r2SCAN+D3(BJ) predicts that MoWS$_4$ (P$\bar{6}$m2) has a mean atomic volume of 17.9 Å³/atom. PBE+D3(BJ) gives AuCdP$_3$ (C2/m) a density of states at the Fermi energy of 0.210 states/eV per atom. r²SCAN gives CdTe (cadmium telluride) (P6$_3$/mmc) a density of states at the Fermi energy of 0.169 states/eV per atom, a mean magnitude of the group velocity on the Fermi surface of 3.968 10⁵ m/s and an E − E$_{WZ}$ of 191.5 meV/atom. r2SCAN+D3(BJ)-ATM gives lisitsynite (KBSi$_2$O$_6$) (at 1.5 GPa) an electron effective mass m* of 0.52 m_0. EAM (force field) gives AgW$_3$ (Cmmm) (at 4.5 GPa) a mean atomic volume of 16.3 Å³/atom. PET-MAD-S 1.6 (machine-learned potential) predicts that GaAs (gallium arsenide) has a B$_0$ of 63 GPa. Experiment gives it a bulk modulus of 75.5 GPa. MACE-MPA-0 (machine-learned potential) gives Nb$_3$HfS$_8$ (Cmmm) a B$_0$ of 90 GPa. GGA-PBE gives MoSi2-type Ti2Zn (I4/mmm) a C13 of 106.7 GPa, a C33 of 126.9 GPa, a C44 of 113.1 GPa, a ħω_p (directional average) of 3.861 eV, a Drude plasma frequency for light polarized in the basal plane of 3.901 eV and a c-axis Drude plasma frequency of 3.778 eV. GGA-PBE gives theta-tantalum nitride (P$\bar{6}$m2) (biaxially strained by +1.5% in the (0001) plane) a min. optical phonon freq. at Γ (imag. as negative) of 493.1 cm⁻¹. r²SCAN gives a 2D form of CoC$_2$N$_2$S$_2$ (remark: doubtful) an ionization potential of 5.95 eV. MACE-MPA-0 (machine-learned potential) gives Zr$_2$BiNaO$_6$ (Amm2) a formation enthalpy of -2.68 eV atom⁻¹. GGA-PBE gives β1-trinickel silicide a formation enthalpy of -0.46 eV atom⁻¹. In experiments on Ni3Si (Pm-3m), the formation enthalpy is -35.5 kcal/mol (β', cubic). GGA-PBEsol gives GaAuScY (P$\bar{4}$3m) (biaxially strained by -0.8% in the (001) plane) a mean atomic volume of 20.4 Å³/atom. GGA-PBEsol gives La3BiAl2O9 (P4/mmm) (remark: doubtful: it includes the strain energy of another functional's geometry) a formation enthalpy of -2.73 eV atom⁻¹. HSE gives a 2D form of YTeI (lattice fixed to that of BiTeI) (remark: doubtful) an EA of 3.92 eV. vdW-DF-cx predicts that 3C-silicon carbide (+3% axial strain in the [110] direction) has a calculated bandgap energy of 1.04 eV. Experiment gives unstrained SiC (3C, F-43m) a band gap of 2.2 eV (298 K). GFN1-xTB (tight binding) predicts that GeSi5 (P3m1) (at 2 GPa) (remark: without LO-TO splitting) has a highest-frequency Γ mode without LO–TO splitting of 464 cm⁻¹. GGA-PBEsol predicts that ZnPd$_5$Se (P4/mmm) has a min. optical phonon freq. at Γ (imag. as negative) of 87.00 cm⁻¹. PBE0 gives AuSbSeTe (P3m1) a calculated bandgap energy of 0.00 eV. GFN1-xTB (tight binding) gives SnSi$_4$C$_2$Ge$_3$ (Cm) (+2% axial strain in the [001] direction) a mean atomic volume of 17.9 Å³/atom. GGA-PBE predicts that NaTiNCl (R3m) has a mean magnitude of the group velocity on the Fermi surface of 1.567 10⁵ m/s and a largest local spin magnetic moment μ$_{spin}$ of 0.835 μB. GGA-PBE gives AlGaP$_2$ (R3m) a mean atomic volume of 21.1 Å³/atom. r²SCAN predicts that SbGaS2Te (Imm2) (remark: doubtful: the gap is so narrow that the bands may be crossed or inverted) has a calculated bandgap energy of 0.06 eV. PBE+D3(BJ) predicts that SbVSe$_4$ (P$\bar{6}$m2) (biaxially strained by +1% in the (0001) plane) has a strain along the (0001) plane normal of -0.778 %. RPBE predicts that Al$_2$Ga$_4$P$_5$As (Cm) (+2% (001) biaxial strain, out-of-plane dimension fixed) has an electron effective mass m* of 0.11 m_0. PET-OMat-S (machine-learned potential) predicts that a 2D form of Re$_2$S$_2$SeTe has a formation enthalpy of -0.19 eV atom⁻¹. PBE+U predicts that TiNiBiO$_5$ (P$\bar{1}$) has a formation enthalpy of -2.06 eV atom⁻¹. GGA-PBE predicts that a sheet of GeSb2Se2Te2 has an a of 4.130 Å, a ⟨d$_{NN}$⟩ of 2.876 Å and a geometric thickness (center to center of the outermost atoms) of 10.84 Å. PBE+U predicts that Nb$_4$Fe$_2$Na$_2$O$_{13}$ (C2/m) has a net spin moment of 0.00 μB per atom. PET-OMat-S (machine-learned potential) gives AlIn$_4$N$_3$As$_2$ (R3m) (remark: without LO-TO splitting) a highest-frequency Γ mode without LO–TO splitting of 672 cm⁻¹. MACE-MPA-0 (machine-learned potential) predicts that Sn$_4$SiGe$_3$N$_8$ (P1) has a formation enthalpy of -0.09 eV atom⁻¹. PET-OMat-S (machine-learned potential) predicts that CrTeO6 (P4/mbm) has a min. optical phonon freq. at Γ (imag. as negative) of -248.1 cm⁻¹.